DFT results

Ca in 250 nm of Ga18In18N36, doped to 1e17 cm⁻³
functional: drift-diffusion with HSE06 capture coefficients and PBE+U band edges corrected to HSE06
open circuit voltage (Voc): 1.21 V
photovoltaic conversion efficiency: 8.07 %